Compound & Symmetry & Method & Remark & Bulk over shear modulus & Longitudinal sound speed [km/s] & Transverse sound speed [km/s] & Mean sound speed [km/s] & Debye temperature [K] & Minimum lattice thermal conductivity [W/(m K)] \\
\hline
titanium tantalum selenide TiTaSe₄ & P2/m, #10 & r²SCAN+rVV10 & metallic, and in good metals electrons carry most of the heat & 1.80 & 3.21 & 1.81 & 2.01 & 212 & 0.47 \\
intermetallic HfNiRhCu & Pmmm, #47 & r2SCAN & metallic, and in good metals electrons carry most of the heat & 2.29 & 5.05 & 2.65 & 2.97 & 368 & 1.0 \\
intermetallic Y₂NiRuAl₄ & Amm2, #38 & r2SCAN & metallic, and in good metals electrons carry most of the heat & 1.85 & 5.67 & 3.18 & 3.54 & 400 & 0.96 \\
V₄O₇F₅ & P1, #1 & r²SCAN+U & - & 0.64 & 4.76 & 3.38 & 3.66 & 472 & 1.2 \\